formula, system, functional, remark, Cl 2p XPS chemical shift vs. Cl on the O site (q = +1) [eV]
monoclinic gallium oxide, "Be-Cl pair (Be_{Ga}–Cl_{O}), charge 0, on the Ga site with 4 O at 1.84 to 1.87 Å and the O site with 3 Ga at 1.84 to 1.94 Å, atom: Cl with 1 Be at 2.21 Å, 2 Ga at 2.35 Å and 2 O at 2.86 to 2.87 Å, part of the defect", PBEsol ΔSCF on r2SCAN geometries, "such values missed their lab check, which had only other elements", -0.81